We ran PBE+rVV10L on a neutral V$_\text{Ga}$ center (site 2 of 2) in InGa$_2$AlSb$_4$ [Pmm2] (biaxially strained by -1.6% in the (001) plane (tetragonal {001}), cell of 32 atoms, relative to the elemental phases) (remark: doubtful: it includes the strain energy of another functional's geometry) and found that its defect formation enthalpy ΔH$_f$ is 1.4 eV.
When a neutral V$_\text{O}$ center (next to 2 Zr) in ordered Hf$_{0.25}$Zr$_{0.75}$O$_2$ [I$\bar{4}$2m] (24-atom supercell, referenced to the pure elements) is calculated with MACE-MPA-0 (machine-learned potential), the defect formation enthalpy ΔH$_f$ is 5.7 eV.
When a neutral V$_\text{La}$ center in LaB$_4$C$_2$ [Amm2] (28-atom supercell, referenced to the pure elements) is calculated with PBE+D3(BJ) (remark: doubtful: it includes the strain energy of another functional's geometry), the defect formation enthalpy ΔH$_f$ is 2.1 eV.
We ran PBEsol on a neutral Si$_\text{Sn}$ center (site 2 of 5) in Sn$_5$Si [P$\bar{3}$m1] (36-atom supercell, Sn-rich conditions) and found that its defect formation enthalpy ΔH$_f$ is -0.2 eV.
When a neutral N interstitial in RuO2 [Pa-3] (24-atom cell, O-rich) is calculated with PBEsol, the defect formation enthalpy ΔH$_f$ is 5.2 eV.
We ran r2SCAN on a neutral Be vacancy (site 2 of 3) in Be12Pt [I4/mmm] (52-atom cell, Pt-rich) and found that its defect formation enthalpy ΔH$_f$ is 0.1 eV.
We ran PBEsol on a neutral H$_\text{i}$ center in bilayer iridate Sr$_3$Ir$_2$O$_7$ [Ccce] (48-atom supercell, referenced to the pure elements) and found that its defect formation enthalpy ΔH$_f$ is 0.2 eV.
When a neutral V$_\text{Si}$ center in Si [P$\bar{3}$m1] (36-atom supercell, referenced to the pure elements) is calculated with PET-OMat-S (machine-learned potential), the defect formation enthalpy ΔH$_f$ is 3.7 eV. In the lab, Si (Fd-3m) shows a vacancy formation energy of 3.6 eV (EPR).
When a neutral Ti$_\text{Zr}$ center (site 2 of 2) in Zr$_2$TiPtSi$_4$ [Pm] (32-atom supercell, referenced to the pure elements) is calculated with PBE, the defect formation enthalpy ΔH$_f$ is 0.4 eV.
We ran RPBE on a neutral V$_\text{Ge}$ center in ordered Ge$_{1.5}$Si$_{1.5}$N$_4$ [P$\bar{6}$] (28-atom supercell, referenced to the pure elements) (remark: doubtful: it includes the strain energy of another functional's geometry) and found that its defect formation enthalpy ΔH$_f$ is 8.5 eV.
When a neutral V$_\text{Ti}$ center in TiAgZn$_3$P$_4$ [P$\bar{4}$3m] (36-atom supercell, referenced to the pure elements) is calculated with PBE, the defect formation enthalpy ΔH$_f$ is 4.4 eV.
We ran LDA on a neutral V$_\text{Be}$ center (6-fold site) in Be$_5$Sc [P6/mmm] (36-atom supercell, Sc-rich conditions) and found that its defect formation enthalpy ΔH$_f$ is 1.4 eV.
We ran LDA on a neutral C$_\text{i}$ center in Si$_5$C [Imm2] (30-atom supercell, Si-rich conditions) (remark: doubtful: it includes the strain energy of another functional's geometry) and found that its defect formation enthalpy ΔH$_f$ is 1.2 eV.
We ran PBEsol on a neutral V$_\text{O}$ center (site 2 of 6) in ordered Al$_{1.5}$Ga$_{0.5}$O$_3$ [Cm] (30-atom supercell, referenced to the pure elements) and found that its defect formation enthalpy ΔH$_f$ is 5.9 eV.
When a neutral V$_\text{N}$ center (site 4 of 8) in ordered Si$_{0.5}$Ge$_{2.5}$N$_4$ [Pm] (28-atom supercell, referenced to the pure elements) is calculated with PBE+D3(BJ) (remark: doubtful: it includes the strain energy of another functional's geometry), the defect formation enthalpy ΔH$_f$ is 2.5 eV.
We ran SevenNet-0 (machine-learned potential) on a neutral V$_\text{O}$ center (next to 3 Cd and 1 Zn) in ordered Cd$_{0.5}$Zn$_{0.5}$O [P3m1] (36-atom supercell, referenced to the pure elements) and found that its defect formation enthalpy ΔH$_f$ is 2.5 eV.
When a neutral P$_\text{Al}$ center (next to 1 As and 3 Sb) in Al$_4$P$_2$AsSb [R3m] (32-atom supercell, referenced to the pure elements) is calculated with PBE, the defect formation enthalpy ΔH$_f$ is 1.5 eV.
We ran r2SCAN on a neutral V$_\text{O}$ center in Na$_3$OCl [Pm$\bar{3}$m] (35-atom supercell, referenced to the pure elements) and found that its defect formation enthalpy ΔH$_f$ is 5.6 eV.
When a neutral O vacancy (next to 1 Mo) in WMoO6 [P4mm] (32-atom cell, from the pure elements) is calculated with r2SCAN, the defect formation enthalpy ΔH$_f$ is 3.2 eV.
We ran revPBE+D3(BJ) on a neutral Se$_\text{Sb}$ center in a sheet of Sb$_2$Se$_3$ (35-atom supercell, Se-rich conditions) (remark: doubtful: it includes the strain energy of another functional's geometry) and found that its defect formation enthalpy ΔH$_f$ is 1.5 eV.
We ran optB88-vdW on a neutral Li$_\text{i}$ center in hcp Li [P6$_3$/mmc] (48-atom supercell, referenced to the pure elements) (remark: doubtful: it includes the strain energy of another functional's geometry) and found that its defect formation enthalpy ΔH$_f$ is 0.8 eV.
We ran LDA on a neutral In$_\text{i}$ center in ordered InP$_{0.25}$As$_{0.75}$ [Pmm2] (32-atom supercell, referenced to the pure elements) and found that its defect formation enthalpy ΔH$_f$ is 2.7 eV.
We ran PBE on a neutral v$_\text{B}$ center in Be$_2$TaVB$_2$ [P$\bar{6}$m2] (24-atom supercell, referenced to the pure elements) (remark: doubtful: it includes the strain energy of another functional's geometry) and found that its defect formation enthalpy ΔH$_f$ is 3.1 eV.
We ran rev-vdW-DF2 on a neutral V$_\text{Se}$ center (site 2 of 3) in ordered SnS$_{0.5}$Se$_{1.5}$ [P$\bar{1}$] (24-atom supercell, referenced to the pure elements) (remark: doubtful: it includes the strain energy of another functional's geometry) and found that its defect formation enthalpy ΔH$_f$ is 1.0 eV.
We ran PBEsol on a neutral S$_\text{Sn}$ center (next to 3 Se) in Sn$_2$Ge$_2$SSe$_3$ [R3m] (32-atom supercell, referenced to the pure elements) (remark: doubtful: it includes the strain energy of another functional's geometry) and found that its defect formation enthalpy ΔH$_f$ is 1.9 eV.
We ran r2SCAN on a neutral Cu interstitial in CuInSe2 [P-4m2] (32-atom cell, from the pure elements) and found that its defect formation enthalpy ΔH$_f$ is 1.9 eV.
When a neutral N vacancy (site 1 of 4) in GeSi2N4 [P21/m] (28-atom cell, from the pure elements) is calculated with LDA (remark: doubtful: it includes the strain energy of another functional's geometry), the defect formation enthalpy ΔH$_f$ is 5.2 eV.
We ran PBEsol on a neutral V$_\text{Mg}$ center in CsCl-type AuMg (32-atom supercell, Au-rich conditions) and found that its defect formation enthalpy ΔH$_f$ is 0.7 eV.
We ran PBE on a neutral Hf$_\text{Ti}$ center in ordered Hf$_{0.5}$Ti$_{0.5}$Si$_2$ [Amm2] (30-atom supercell, referenced to the pure elements) and found that its defect formation enthalpy ΔH$_f$ is 0.1 eV.
When a neutral Si$_\text{i}$ center in ordered PtGe$_{0.5}$Si$_{0.5}$ [Pm] (32-atom supercell, referenced to the pure elements) is calculated with PBEsol, the defect formation enthalpy ΔH$_f$ is 3.6 eV.
When a neutral V$_\text{Al}$ center (site 4 of 4) in TaNb$_2$Al$_9$ [Immm] (36-atom supercell, referenced to the pure elements) is calculated with PBEsol, the defect formation enthalpy ΔH$_f$ is 2.3 eV.
We ran LAK on a neutral V$_\text{Li}$ center in Li$_2$PtH$_4$ [I4/mmm] (28-atom supercell, referenced to the pure elements) (remark: doubtful: it includes the strain energy of another functional's geometry) and found that its defect formation enthalpy ΔH$_f$ is 3.8 eV.